[rev-vdW-DF2] Al(acac)Cl* → Al(acac)* + Cl* on the Al/Rh-terminated RhAl(110) surface, acac: acetylacetonate (remark: this method missed its lab check): activation barrier from the adsorbed reactant = 0.49 eV
[DFT-LDA] tetragonal ZrO2 in P42/nmc with Al at 12.5% and Ge at 6.25% of the cation sites and O vacancies at 3.12% of the O sites for charge neutrality, cell and ions relaxed to zero stress, single Zr26Al4Ge2O62 SQS cell (remark: not checked against measurements; the tetragonal cell is distorted, and is tetragonal only on average): mean optical permittivity = 5.15
[HSE06-D3(BJ)//r2SCAN+rVV10] Si(100) (2×1) surface with two H per dimer, one on each dimer atom, reaction Si-H* + MoOCl4 → Si-MoOCl3* + HCl (ligand exchange on a hydrogen-ended surface), in-plane supercell area 1.18 nm² (remark: not checked against measurements; a higher saddle may lie on the way; a more strongly bound state lies off this path; its electronic state is in doubt; the path was followed in a higher electronic state): activation barrier (from the adsorbed state) = 0.88 eV, overall barrier (largest rise from any state to a later one, desorption included) = 0.88 eV
[rev-vdW-DF2] β-Si3N4(0001) with 6.0 NH2/nm² and 6.0 NH/nm², band of the symmetric N-H stretch of weakly hydrogen-bonded NH2 bonded to Si (one mode per cell) at the reacting site after the step N-H* + SiMe3Cl → N-SiMe2Cl* + CH4, 1.5 nm² per periodic cell (remark: the product may have lower forms): mean length of the stretching bonds = 1.022 Å